With LDA on r²SCAN+rVV10 geometries, we obtain for an m-HfO<sub>2</sub> (-111) slab in vacuum (P21/c, 6 cation layers) (2 substitutional Dy (surface-layer Hf site) and 1 V_O per 44 Å² supercell, clean slab) (remark: not checked against measurements) a solution energy (taking up bixbyite Dy2O3 and giving off monoclinic HfO2) of -0.423 eV per Dy and a change on doping in the vacuum-level step (face near the dopants minus far face) of -1.05 eV.